DFT results

compound	symmetry	case	method	calculated energy gap [eV]
Mn2SnS6	C2/m	-	r2SCAN+rVV10	0.5
Ni3Fe2Pt	P1	-	r²SCAN	0.0
GaB2P3(100) surface	Imm2	10.1 Å slab	HSE	1.3
Li3BiO4	Fmmm	-	HSE	2.5